Computed values

the CHCHCHC* fragmentation step giving CHCHC* + CH* on an Ru(0001) slab was studied in RPBE//rev-vdW-DF2 (remark: not checked against measurements), where its reaction energy for separately adsorbed reactants and products equals 0.00 eV.